Computed values

Calculations on CuIrS₂ (P2/m, no. 10) with r2SCAN yield an energy of formation of -0.35 eV/atom.

Calculations on C₁₀H₁₆N₂S₂ (C2/c, no. 15) with HSE06 yield a calculated least direct gap of 4.06 eV and a calculated band gap with spin-orbit coupling of 4.05 eV.